Calculated properties

crystal	symmetry	functional	remark	result
LaRh2Al5	Immm	DFT (r2SCAN)	-	ΔE_f -0.8 eV per atom
V3O5F	Pmn21	r²SCAN+U	-	maximum local moment m_max 1.38 Bohr magnetons; net magnetization 0.51 T; energy of the lowest non-ferromagnetic order relative to the ferromagnetic state 10 meV per magnetic atom
Ge2SeS	P3m1	rev-vdW-DF2	-	calculated density 4.28 g/cm3
Ca2Mg3CdNiS7	R-3m	hybrid DFT (HSE06)	-	theoretical VBM–CBM gap 2.7 eV
Cu3Al2O6	C2/m	r²SCAN+U	-	maximum local moment m_max 0.72 Bohr magnetons; net magnetization 0.00 T; energy of the lowest non-ferromagnetic order relative to the ferromagnetic state -8.1 meV per magnetic atom
Nb6Mn6Ge4BSb	P-62m	DFT (r2SCAN)	-	maximum local moment m_max 3.05 Bohr magnetons; net magnetization 0.00 T; abs(P(E_F)) 0.00 %; energy of the lowest non-ferromagnetic order relative to the ferromagnetic state -22 meV per magnetic atom
thallium indium oxide (TlInO3)	R-3	hybrid DFT (HSE06)	-	theoretical direct gap E_g^dir 1.23 eV
Fe5Pd intermetallic	P4/mmm	DFT (r2SCAN)	the magnetic order is undecided	maximum local moment m_max 3.15 Bohr magnetons; net magnetization 2.16 T; abs(P(E_F)) 64 %; energy of the lowest non-ferromagnetic order relative to the ferromagnetic state 1 meV per magnetic atom